First-principles data

* NH2- and H-passivated Si(100)-(2×1) with one of each on every dimer and the NH2 groups lined up on a single side of the row, reaction N-H* + MoO2Cl2 → N-MoO2Cl* + HCl at a full inhibitor layer of butanethiol (bound by BuSH + NH2* → C4H9S* + NH3; 3.4 per nm²), less one molecule per cell,, at a gas pressure of 10 Pa, in a 1.18 nm² simulation cell: transition-state theory on rev-vdW-DF2//r2SCAN+rVV10 (remark: not checked against measurements; an unconfirmed saddle; with estimated vibrations) log10 of the net rate per site in s⁻¹, ignoring competing reactions (250 °C) -2.4, log10 of the net rate per site in s⁻¹, ignoring competing reactions (400 °C) -2.1, log10 of the net rate per site in s⁻¹, ignoring competing reactions (550 °C) -1.8
* OH-terminated a-MoO3 (4.1 OH/nm²) as a model for molybdenum native oxide, reaction [C4H9O3P]H* + Ru(EtCp)2 → [C4H9O3P]Ru(EtCp)* + EtCpH (Ru(EtCp)2 = bis(ethylcyclopentadienyl)ruthenium) at a full inhibitor layer of butylphosphonic acid (bound by BuPO3H2 + OH* → PC4H10O3* + H2O; 3.4 per nm²), at a gas pressure of 10 Pa, in a 1.46 nm² simulation cell: transition-state theory on optB88-vdW//r2SCAN+rVV10 (remark: not checked against measurements; a structure isn't fully relaxed; its electronic state is in doubt; may be too low, as electrons probably enter the slab's coarsely sampled conduction band; one patch of a glass that a learned potential made; the product can fall back, so it assumes a further step that takes 1 s; with estimated vibrations) log10 of the net rate per site in s⁻¹, ignoring competing reactions (150 °C) -17.3, log10 of the net rate per site in s⁻¹, ignoring competing reactions (250 °C) -13.9, log10 of the net rate per site in s⁻¹, ignoring competing reactions (350 °C) -11.4
* clean (100) surface of TiN, reaction [C8H17S]* + Ru(EtCp)2 → EtCp* + [C8H17S]Ru(EtCp) (Ru(EtCp)2 = bis(ethylcyclopentadienyl)ruthenium) at a full inhibitor layer of 1-octanethiol (bound by OctSH → C8H17S* + ½ H2; 5.6 per nm²), at a gas pressure of 10 Pa, in a 1.78 nm² simulation cell: transition-state theory on r2SCAN+rVV10 (remark: not checked against measurements; from a constrained structure, not a true saddle; its electronic state is in doubt; the final products' energy is unknown; with estimated vibrations) log10 of the net rate per site in s⁻¹, ignoring competing reactions (150 °C) -150.2, log10 of the net rate per site in s⁻¹, ignoring competing reactions (250 °C) -121.7, log10 of the net rate per site in s⁻¹, ignoring competing reactions (350 °C) -102.3
* 4H-SiC(0001) with 1 ML of OH (one atop each surface Si), reaction O-H* + HfCp(NMe2)3 → O-Hf(C5H5)(NMe2)2* + HNMe2 (HfCp(NMe2)3 = (cyclopentadienyl)tris(dimethylamido)hafnium), at a gas pressure of 10 Pa, in a 0.98 nm² simulation cell: transition-state theory on r2SCAN+rVV10 (remark: this method missed its lab check on sticking probabilities; a higher saddle may lie on the way; on the hexagonally stacked one of this polytype's two terraces) log10 of the net rate per site in s⁻¹, ignoring competing reactions (150 °C) 2.7, log10 of the net rate per site in s⁻¹, ignoring competing reactions (250 °C) 1.5, log10 of the net rate per site in s⁻¹, ignoring competing reactions (350 °C) 0.6, log10 of the net rate per site in s⁻¹, ignoring competing reactions (450 °C) 0.1
* non-crystalline HfO2 with an areal fluorine density of 6.7 atoms nm⁻², reaction MoCl5 → MoCl4* + Cl* at a full inhibitor layer of (dimethylamino)trimethylsilane (bound by SiMe3(NMe2) + F* → C2H6N* + SiC3H9F; 2.5 per nm²), at a gas pressure of 10 Pa, in a 1.19 nm² simulation cell: transition-state theory on r2SCAN+rVV10 (remark: not checked against measurements; a surface atom is drawn up, over an unknown barrier; one patch of a glass that a learned potential made; the product can fall back, so it assumes a further step that takes 1 s; the slab has a lower form; with estimated vibrations) log10 of the net rate per site in s⁻¹, ignoring competing reactions (250 °C) -0.8, log10 of the net rate per site in s⁻¹, ignoring competing reactions (400 °C) -3.3, log10 of the net rate per site in s⁻¹, ignoring competing reactions (550 °C) -5.1
* clean (110) facet of W, reaction Si(OH)(OtBu)3 → Si(OtBu)3* + OH* (Si(OH)(OtBu)3 = tris(tert-butoxy)(hydroxy)silane) at a full inhibitor layer of butanethiol (bound by BuSH → C4H9S* + ½ H2; 6.1 per nm²), less one molecule per cell,, at a gas pressure of 10 Pa, in a 1.48 nm² simulation cell: transition-state theory on optB88-vdW//r2SCAN+rVV10 (remark: not checked against measurements; a surface atom is drawn up, over an unknown barrier; from a constrained structure, not a true saddle; its electronic state is in doubt; the final products' energy is unknown; the reference layer relaxed to a lower form; with estimated vibrations) log10 of the net rate per site in s⁻¹, ignoring competing reactions (150 °C) -78.8, log10 of the net rate per site in s⁻¹, ignoring competing reactions (250 °C) -64.6, log10 of the net rate per site in s⁻¹, ignoring competing reactions (350 °C) -54.9
* OH/H2O-terminated GaN(0001), with OH on 3/4 and H2O on 1/4 of the topmost Ga atoms, reaction O-H* + HfCl4 → O-HfCl3* + HCl, at a gas pressure of 10 Pa, in a 1.05 nm² simulation cell: transition-state theory on r2SCAN+rVV10 (remark: this method missed its lab check on sticking probabilities; a lower path may exist; includes a surface proton's move; other bonds change too; the polar slab has an unscreened field; the slab has a lower form) log10 of the net rate per site in s⁻¹, ignoring competing reactions (150 °C) 4.2, log10 of the net rate per site in s⁻¹, ignoring competing reactions (250 °C) 4.1, log10 of the net rate per site in s⁻¹, ignoring competing reactions (350 °C) 4.1, log10 of the net rate per site in s⁻¹, ignoring competing reactions (450 °C) 4.0
* OH-covered wurtzite CoO(0001) (5.7 bridging OH/nm²) as a model for the native oxide on Co, reaction O-H* + HfCl4 → O-HfCl3* + HCl at a full inhibitor layer of butylphosphonic acid (bound by BuPO3H2 → PC4H10O3* + H*; 2.8 per nm²), less one molecule per cell,, at a gas pressure of 10 Pa, in a 1.40 nm² simulation cell: transition-state theory on r2SCAN+rVV10 (remark: not checked against measurements; a surface atom is drawn up, over an unknown barrier; from a constrained structure, not a true saddle; the separated products may be too high; with estimated vibrations) log10 of the net rate per site in s⁻¹, ignoring competing reactions (150 °C) -8.2, log10 of the net rate per site in s⁻¹, ignoring competing reactions (250 °C) -4.1, log10 of the net rate per site in s⁻¹, ignoring competing reactions (350 °C) -1.3
* a-TiO2 (4.1 OH nm⁻²) bearing O-Mo(CO)3(cht·H)* from O-H* + Mo(cht)(CO)3 → O-Mo(CO)3(cht·H)*, reaction Mo(CO)3(cht·H)* + H2 → MoH(CO)3* + cht·H2, at a gas pressure of 10 Pa, in a 1.46 nm² simulation cell: transition-state theory on rev-vdW-DF2//r2SCAN+rVV10 (remark: not checked against measurements; one patch of a glass that a learned potential made; with estimated vibrations) log10 of the net rate per site in s⁻¹, ignoring competing reactions (150 °C) -10.1, log10 of the net rate per site in s⁻¹, ignoring competing reactions (250 °C) -7.7, log10 of the net rate per site in s⁻¹, ignoring competing reactions (350 °C) -6.0, log10 of the net rate per site in s⁻¹, ignoring competing reactions (450 °C) -4.8
* OH/H-terminated Si0.5Ge0.5(100) (Si-OH and Ge-H on every dimer, alternating from side to side along the row), reaction Ru(tmm)(CO)3 → Ru(tmm)(CO)2* + CO (Ru(tmm)(CO)3 = tricarbonyl(trimethylenemethane)ruthenium) at a full inhibitor layer of (dimethylamino)trimethylsilane (bound by SiMe3(NMe2) + H* → SiC3H9* + C2H7N; 3.3 per nm²), less one molecule per cell,, at a gas pressure of 10 Pa, in a 1.22 nm² simulation cell: transition-state theory on HSE06-D3(BJ)//r2SCAN+rVV10 (remark: not checked against measurements; a spectator ligand has slipped on or left its metal; from a constrained structure, not a true saddle; one random arrangement of the alloy; the constraint may raise the top; the true top may be higher; with estimated vibrations) log10 of the net rate per site in s⁻¹, ignoring competing reactions (150 °C) -19.6, log10 of the net rate per site in s⁻¹, ignoring competing reactions (250 °C) -16.2, log10 of the net rate per site in s⁻¹, ignoring competing reactions (350 °C) -13.8
* amorphous Al2O3 with 7.2 OH per nm², reaction O-H* + SiHCl3 → O-SiCl3* + H2, 1.11 nm² cell, gas at 10 Pa: transition-state theory on rev-vdW-DF2//r2SCAN+rVV10 (remark: this method missed its lab check on sticking probabilities; a higher saddle may lie on the way; includes a surface proton's move; one patch of a glass that a learned potential made; other bonds change too; the slab has a lower form) log10 of the net rate per site in s⁻¹, ignoring competing reactions (150 °C) 0.9, log10 of the net rate per site in s⁻¹, ignoring competing reactions (250 °C) 0.5, log10 of the net rate per site in s⁻¹, ignoring competing reactions (350 °C) 0.2, log10 of the net rate per site in s⁻¹, ignoring competing reactions (450 °C) 0.0
* clean (0001) facet of Ru, reaction Hf(NMe2)4 → Hf(NMe2)3* + NMe2* (Hf(NMe2)4 = tetrakis(dimethylamido)hafnium) at a full inhibitor layer of 1,2-ethanedithiol (bound by ethanedithiol → C2H5S2* + ½ H2; 3.2 per nm²), less one molecule per cell,, at a gas pressure of 10 Pa, in a 1.57 nm² simulation cell: transition-state theory on optB88-vdW//r2SCAN+rVV10 (remark: not checked against measurements; an unconfirmed saddle; the inhibitors move aside, over an unknown barrier; the product can fall back, so it assumes a further step that takes 1 s; with estimated vibrations) log10 of the net rate per site in s⁻¹, ignoring competing reactions (150 °C) -11.4, log10 of the net rate per site in s⁻¹, ignoring competing reactions (250 °C) -13.1, log10 of the net rate per site in s⁻¹, ignoring competing reactions (350 °C) -14.1
* clean (110) facet of Mo, reaction Ru(tmm)(CO)3 → Ru(tmm)(CO)3* (between the inhibitors; Ru(tmm)(CO)3 = tricarbonyl(trimethylenemethane)ruthenium) at a full inhibitor layer of (dimethylamino)trimethylsilane (bound by SiMe3(NMe2) → SiC5H14N* + ½ H2; 2.0 per nm²), at a gas pressure of 10 Pa, in a 1.54 nm² simulation cell: transition-state theory on rev-vdW-DF2//r2SCAN+rVV10 (remark: not checked against measurements; from a constrained structure, not a true saddle; its electronic state is in doubt; the inhibitors move aside, over an unknown barrier; the top may be a constrained point on the way into the layer; with estimated vibrations) log10 of the net rate per site in s⁻¹, ignoring competing reactions (150 °C) -6.2, log10 of the net rate per site in s⁻¹, ignoring competing reactions (250 °C) -5.5, log10 of the net rate per site in s⁻¹, ignoring competing reactions (350 °C) -5.0
* amorphous SiO2 with 4.1 OH per nm², reaction C6H6O3P* + H* → PhPO3H2 at a full inhibitor layer of phenylphosphonic acid (bound by PhPO3H2 + OH* → PC6H6O3* + H2O; 3.4 per nm²), 1.45 nm² cell: transition-state theory on rev-vdW-DF2//r2SCAN+rVV10 (remark: r2SCAN+rVV10 missed its lab check on layers' densities and losses; one patch of a glass that a learned potential made; the loss may only thin the layer; the saddle may be that of another motion; the slab has a lower form) log10 of the net rate per site in s⁻¹, ignoring competing reactions (150 °C) -17.5, log10 of the net rate per site in s⁻¹, ignoring competing reactions (250 °C) -10.1, log10 of the net rate per site in s⁻¹, ignoring competing reactions (350 °C) -5.2, log10 of the net rate per site in s⁻¹, ignoring competing reactions (450 °C) -1.7
* bare Cu(110), reaction Hf(NMe2)4 → Hf(NMe2)3* + NMe2* (Hf(NMe2)4 = tetrakis(dimethylamido)hafnium) at a full inhibitor layer of aniline (bound by aniline → C6H6N* + ½ H2; 3.7 per nm²), less one molecule per cell,, 1.08 nm² cell, gas at 10 Pa: transition-state theory on optB88-vdW//r2SCAN+rVV10 (remark: not checked against measurements; the product can fall back, so it assumes a further step that takes 1 s; with estimated vibrations) log10 of the net rate per site in s⁻¹, ignoring competing reactions (150 °C) -6.2, log10 of the net rate per site in s⁻¹, ignoring competing reactions (250 °C) -8.5, log10 of the net rate per site in s⁻¹, ignoring competing reactions (350 °C) -10.0
* amorphous Si3N4 with 4.3 F and 4.3 NH per nm², reaction N-H* + Ru(PhEt)(Et-chd) → N-Ru(PhEt)(Et-chd·H)* (Ru(PhEt)(Et-chd) = (1-ethyl-1,4-cyclohexadiene)(ethylbenzene)ruthenium), 1.16 nm² cell, gas at 10 Pa: transition-state theory on rev-vdW-DF2//r2SCAN+rVV10 (remark: this method missed its lab check on sticking probabilities; a lower path may exist; crowded by its periodic images; its edge-sharing tetrahedra may be unusually reactive; one patch of a glass that a learned potential made; the path runs on past a lower product; the product can fall back, so it assumes a further step that takes 1 s; the saddle may be that of another motion; the slab has a lower form; with estimated vibrations) log10 of the net rate per site in s⁻¹, ignoring competing reactions (150 °C) -21.8, log10 of the net rate per site in s⁻¹, ignoring competing reactions (250 °C) -20.6, log10 of the net rate per site in s⁻¹, ignoring competing reactions (350 °C) -19.8, log10 of the net rate per site in s⁻¹, ignoring competing reactions (450 °C) -19.3
* clean (111) facet of Pt, reaction MoO2Cl2 → MoO2Cl* + Cl* at a full inhibitor layer of pyridine (bound by pyridine → C5H4N* + ½ H2; 4.2 per nm²), less one molecule per cell,, at a gas pressure of 10 Pa, in a 1.67 nm² simulation cell: transition-state theory on rev-vdW-DF2//r2SCAN+rVV10 (remark: not checked against measurements; the product can fall back, so it assumes a further step that takes 1 s; with estimated vibrations) log10 of the net rate per site in s⁻¹, ignoring competing reactions (250 °C) -1.7, log10 of the net rate per site in s⁻¹, ignoring competing reactions (400 °C) -4.3, log10 of the net rate per site in s⁻¹, ignoring competing reactions (550 °C) -5.8
* OH-terminated amorphous Ta2O5 (4.7 OH nm⁻²), reaction Ru(cymene)(chd) → Ru(cymene)* + chd (Ru(cymene)(chd) = (1,3-cyclohexadiene)(p-cymene)ruthenium), at a gas pressure of 10 Pa, in a 1.27 nm² simulation cell: transition-state theory on optB88-vdW//r2SCAN+rVV10 (remark: r2SCAN+rVV10 missed its lab check on sticking probabilities; a lower path may exist; one patch of a glass that a learned potential made; the slab has a lower form; with estimated vibrations) log10 of the net rate per site in s⁻¹, ignoring competing reactions (150 °C) -20.6, log10 of the net rate per site in s⁻¹, ignoring competing reactions (250 °C) -14.4, log10 of the net rate per site in s⁻¹, ignoring competing reactions (350 °C) -12.0, log10 of the net rate per site in s⁻¹, ignoring competing reactions (450 °C) -10.4
* hydroxylated wurtzite ZnO(0001), with 5.6 bridging OH per nm², reaction O-H* + Hf(NMe2)4 → O-Hf(NMe2)3* + HNMe2 (Hf(NMe2)4 = tetrakis(dimethylamido)hafnium) at a full inhibitor layer of (dimethylamino)trimethylsilane (bound by SiMe3(NMe2) + H* → SiC3H9* + C2H7N; 2.8 per nm²), less one molecule per cell,, 1.44 nm² cell, gas at 10 Pa: transition-state theory on rev-vdW-DF2//r2SCAN+rVV10 (remark: not checked against measurements; other bonds change too; the polar slab has an unscreened field; with estimated vibrations) log10 of the net rate per site in s⁻¹, ignoring competing reactions (150 °C) 0.6, log10 of the net rate per site in s⁻¹, ignoring competing reactions (250 °C) -0.9, log10 of the net rate per site in s⁻¹, ignoring competing reactions (350 °C) -2.0
* clean (111) facet of Rh, reaction HfCl4 → HfCl3* + Cl* at a full inhibitor layer of butanethiol (bound by BuSH → C4H9S* + ½ H2; 7.0 per nm²), at a gas pressure of 10 Pa, in a 0.99 nm² simulation cell: transition-state theory on r2SCAN+rVV10 (remark: not checked against measurements; a surface atom is drawn up, over an unknown barrier; from a constrained structure, not a true saddle; r2SCAN+rVV10's magnetism here may be an artefact; the final products' energy is unknown; the top may be a constrained point on the way into the layer; with estimated vibrations) log10 of the net rate per site in s⁻¹, ignoring competing reactions (150 °C) -64.6, log10 of the net rate per site in s⁻¹, ignoring competing reactions (250 °C) -52.4, log10 of the net rate per site in s⁻¹, ignoring competing reactions (350 °C) -44.0
* bare W-terminated WC(0001), reaction MoO2Cl2 → MoO2Cl* + Cl* at a full inhibitor layer of aniline (bound by aniline → C6H6N* + ½ H2; 3.4 per nm²), less one molecule per cell,, at a gas pressure of 10 Pa, in a 0.88 nm² simulation cell: transition-state theory on r2SCAN+rVV10 (remark: not checked against measurements; an upper limit; the layer has a lower form; with estimated vibrations) log10 of the net rate per site in s⁻¹, ignoring competing reactions (250 °C) 4.2, log10 of the net rate per site in s⁻¹, ignoring competing reactions (400 °C) 4.2, log10 of the net rate per site in s⁻¹, ignoring competing reactions (550 °C) 4.1
* clean (111) facet of Ir, reaction Hf(NMe2)4 → C8H23HfN4* + H* (by C-H scission; Hf(NMe2)4 = tetrakis(dimethylamido)hafnium) at a full inhibitor layer of (dimethylamino)trimethylsilane (bound by SiMe3(NMe2) → SiC5H14N* + ½ H2; 1.9 per nm²), at a gas pressure of 10 Pa, in a 1.59 nm² simulation cell: transition-state theory on optB88-vdW//r2SCAN+rVV10 (remark: not checked against measurements; assumes that the H is carried off; with estimated vibrations) log10 of the net rate per site in s⁻¹, ignoring competing reactions (150 °C) -10.6, log10 of the net rate per site in s⁻¹, ignoring competing reactions (250 °C) -10.0, log10 of the net rate per site in s⁻¹, ignoring competing reactions (350 °C) -9.6
* OH-terminated disordered RuO2 layer on Ru(0001) at 3.8 OH/nm², modelling native ruthenium oxide, reaction hexyne → C6H9* + H* (by C-H scission; hexyne = 3-hexyne), at a gas pressure of 10 Pa, in a 1.57 nm² simulation cell: transition-state theory on rev-vdW-DF2//r2SCAN+rVV10 (remark: this method missed its lab check on sticking probabilities; its electronic state is in doubt; one patch of a glass that a learned potential made; the product can fall back, so it assumes a further step that takes 1 s; with estimated vibrations) log10 of the net rate per site in s⁻¹, ignoring competing reactions (150 °C) -9.9, log10 of the net rate per site in s⁻¹, ignoring competing reactions (250 °C) -11.0, log10 of the net rate per site in s⁻¹, ignoring competing reactions (350 °C) -11.7, log10 of the net rate per site in s⁻¹, ignoring competing reactions (450 °C) -12.2
* bare tetragonal W2N(001), of the β-Mo2N type, reaction Ru(EtCp)2 → C14H17Ru* + H* (by C-H scission, on the surface's metal atoms; Ru(EtCp)2 = bis(ethylcyclopentadienyl)ruthenium), 1.46 nm² cell, gas at 10 Pa: transition-state theory on r2SCAN+rVV10 (remark: this method missed its lab check on sticking probabilities; crowded by its periodic images; its electronic state is in doubt; the adsorbed molecule has a nearly broken bond; the slab has a lower form) log10 of the net rate per site in s⁻¹, ignoring competing reactions (150 °C) 4.2, log10 of the net rate per site in s⁻¹, ignoring competing reactions (250 °C) 4.1, log10 of the net rate per site in s⁻¹, ignoring competing reactions (350 °C) 4.1, log10 of the net rate per site in s⁻¹, ignoring competing reactions (450 °C) 4.1